{"formula": "Nb(110) (clean surface)", "case": "ordered monolayer of the phosphonic acid C18H39O3P (R-PO(OH)2 → RPO3H* + ½ H2, R = octadecyl), Γ = 4.34 molecules nm⁻², 1/cell", "xc": "optB88-vdW on rev-vdW-DF2 geometries", "remark": "not checked against measurements; noisy by about 0.05 eV", "work function of the surface without the monolayer [eV]": 4.71}
{"formula": "amorphous indium gallium zinc oxide with an atomic ratio of In:Ga:Zn = 2:1:3", "case": "In atom (bonded to 5 O; 3.70 Å from the defect) at interstitial H (charge -1; as H on metal; nearest metals Zn at 1.7 Å, Zn at 1.8 Å, Zn at 1.9 Å, Ga at 3.5 Å and In at 3.5 Å)", "xc": "HSE06 on r²SCAN geometries", "remark": "such values missed their lab check, which had only other elements; a learned potential made the glass; usually not the lowest form at this charge; includes a lasting rearrangement of the glass", "C_Q (e²qQ/h) of ¹¹⁵In [MHz]": 322}